Calculations on C on Si's site next to N on Si's site in diamond cubic Si (Fd-3m) (net spin 1 μB at charge 0 and 0 μB at charge -1) with HSE06 (remark: from an extrapolated curve; such barriers missed their lab check, and real ones can be far lower) yield a classical hole-capture energy barrier from the crossing of the configuration-coordinate curves, initial charge -1 of 0.69 eV.
Calculations on an F atom (bonded to W, and to 2 Co of the surface) of intact adsorbed WF6 on uncovered (0001) face of cobalt (coverage = 1.19/nm2) with PBEsol ΔSCF on r2SCAN+rVV10 geometries (remark: not checked against measurements; partly dissociated, with a bond stretched by over 18%) yield a F 1s binding energy shift relative to F bonded to W in gas-phase WF<sub>6</sub> (work function of the adsorbate-free surface added) of -4.47 eV.
With HSE06-D3(BJ)//r2SCAN+rVV10 with a ωB97M-V cluster correction, we obtain for the etch step (*O)2SiF2 + HCl(g) + NH3(g) → (*O)SiClF2 + *OH + NH3(g) (HCl breaking the Si-O back bond, with NH3 as the proton's relay) on OH-terminated α-quartz SiO<sub>2</sub>(0001) (geminal silanols, 9.7 OH/nm²) (supercell cross-section 1.44 nm²) (remark: not checked against measurements; a proton is already shared or passed in the adsorbed state) a co-adsorption energy of the two reactant molecules (negative if bound) of -1.45 eV.
Calculations on the reaction dmap* → CH3N(CH3)CH2C(CH3)O* + H* on Al-terminated NiAl(100) (dmap: 1-dimethylamino-2-propoxide) with harmonic transition-state theory on r2SCAN+rVV10//rev-vdW-DF2 (remark: the same calculation in rev-vdW-DF2 missed its lab check on barriers; the barrier may be too low, as DFT didn't follow the whole path) yield a lg(k<sub>fwd</sub>/s⁻¹) at 200 °C of 4.4, a lg(k<sub>fwd</sub>/s⁻¹) at 300 °C of 6.0, a lg(k<sub>fwd</sub>/s⁻¹) at 400 °C of 7.1 and a log10 of the reverse rate constant in s⁻¹ at 300 °C, per site at unit coverages of 2.0.
With HISS, we obtain for the F-decorated V_P near the interface of In<sub>0.5</sub>Ga<sub>0.5</sub>As grown pseudomorphically on InP(001) (within InP, 2.3 Å from interface no. 1) (remark: one site in one model; one charge is only metastable; includes a wider rearrangement of the stack; its depth differs with its charge; the same calculation in HSE06 missed its lab check) an E(0/-1) − E<sub>V</sub>, with E<sub>V</sub> of In<sub>0.5</sub>Ga<sub>0.5</sub>As of 1.49 eV, an E(0/-2) − E<sub>V</sub>, with E<sub>V</sub> of In<sub>0.5</sub>Ga<sub>0.5</sub>As of 1.42 eV and an E(-1/-2) − E<sub>V</sub>, with E<sub>V</sub> of In<sub>0.5</sub>Ga<sub>0.5</sub>As of 1.35 eV.
Calculations on the gas-phase conversion of Ta(CH<sub>3</sub>)<sub>3</sub>ClI to Ta(CH<sub>3</sub>)<sub>3</sub>I<sub>2</sub> via protonolysis by HI with release of HCl with ωB97X-D3(BJ) yield a r(Ta–Cl) of the reacting bond in the first reactant of 2.32 Å, a MBO(Ta–Cl) for the reacting bond in the first reactant of 1.12, an atomic charge of Ta in the first reactant from Hirshfeld population analysis of 0.65 e, a second reactant's reacting H–I bond length of 1.61 Å and a BO_Mayer(H–I) of the reacting bond in reactant 2 of 0.99.
With RPBE ΔSCF on r2SCAN+rVV10 geometries, we obtain for a Ta atom (bonded to 5 Cl, and to 3 W of the surface) of intact adsorbed TaCl5 on uncovered (110) face of tungsten (coverage = 0.88/nm2) (remark: not checked against measurements; partly dissociated, with a bond stretched by over 18%; at best metastable, as a reacted form is lower; less sure for a transition metal in a compound) a shift in Ta 4f7/2 core ionisation energy (binding energy plus adsorbate-free surface work function) relative to tantalum attached to 5 Cl in TaCl<sub>5</sub> gas of -4.96 eV.
With binary-encounter-Bethe (BEB) theory on G0W0 levels//ωB97X-D3(BJ), we obtain for gaseous AlO2 (name: aluminium dioxide) (remark: this method missed its lab check) a maximum total electron ionization cross section σ<sub>max</sub> of 6.29 Å².